DFT results

1. CaMg₅As₄ (11-20) [#164], slab thickness = 8.6 Å: HISS calculated smallest direct gap 1.797 eV
2. Mg₂Zn₂S₃Se [#6]: revPBE0 calculated widest gap near the Fermi level 4.165 eV, calculated gap between filled and empty levels 4.165 eV
3. YAuSi [P63mc], (11-20) surface, 6.4 Å film: HSE06 work function 4.27 eV
4. BaPd₆Ge₄ [#187]: HSE06 density of states within about 0.4 eV of the Fermi level 0.341 states/eV per atom
5. MgSc4Zr [P4/mmm], Lu substituting for Sc (next to 8 Sc and 4 Zr), 1 in 16: AM05 (remark: doubtful: it includes the strain energy of another functional's geometry) substitution energy 0.10 eV
6. InTeI [#12], neutral indium vacancy defect (Vac_In), 36 atoms per supercell: r²SCAN+D3(BJ)-ATM net spin moment of the cell 1 μB, largest spin moment on one atom 0.387 μB
7. CaZn₄Al₂ [#139], neutral interstitial nitrogen (Nᵢ), 28 atoms per supercell: PBEsol density of states within about 0.4 eV of the Fermi level 0.335 states/eV per atom
8. UReB₄ (010) [#65], slab thickness = 4.6 Å: N12 density of states within about 0.2 eV of the Fermi level 0.827 states/eV per atom
9. Hf₂ZrIn₃ (010) [#65], slab thickness = 6.6 Å: r2SCAN work function 3.98 eV
10. Mn₃PtN [#115]: r2SCAN density of states within about 0.4 eV of the Fermi level 0.422 states/eV per atom, largest spin moment on one atom 3.462 μB
11. Sc₅Ru₄Rh [#123]: r2SCAN formation energy -0.69 eV/atom
12. Sc₂TaNbO₈ [#3], neutral oxygen vacancy defect (Vac_O) (site 4 of 4), 24 atoms per supercell: PBEsol calculated widest gap near the Fermi level 2.881 eV, calculated gap between filled and empty levels 0.640 eV
13. GaAl₂BN₄ (100) [#82], slab thickness = 6.3 Å: HSE06 (remark: doubtful: a missing or small moment may come from starting with too little spin, or none) electron affinity 5.90 eV
14. RbMgSbBr₆ [#149], tellurium dopant on a bromine site (Te_Br), Te doping level: 16.7%: HSE06 (remark: doubtful: the k-mesh, or the interpolation on it, may be too coarse) calculated widest gap near the Fermi level 1.154 eV, net spin moment of the cell 0.000 μB, largest spin moment on one atom 0.000 μB
15. Fe3O4 [I41/amd], Re substituting for Fe (6-fold site), 1 in 12: r2SCAN (remark: doubtful) lattice constant a 5.992 Å, lattice constant c 8.482 Å, mean distance from the doped site to its 6 nearest neighbours 2.000 Å, change in volume per atom 0.917 %
16. W2SeTe3 [Cm], sheet, 1 layer: r²SCAN+rVV10 (remark: doubtful) ionization potential 4.81 eV